AFQMC predicts that CO2 (P42/mnm) (started as P41212) has a cohesive energy per atom of 5.695 eV atom⁻¹.